Simulation summary

r2SCAN+U+rVV10 run on SnMnNaO4 [Pnma] finished: volume = 11.4 Å³/atom
r2SCAN+D3 run on Na7Bi3O10 [C2/m] finished: volume = 13.2 Å³/atom
DFT (r2SCAN) run on Ni3ScB2 [P6_222] finished: volume = 10.1 Å³/atom
DFT-PBE run on Na2MgCl4 [Pbam] finished: volume = 23.1 Å³/atom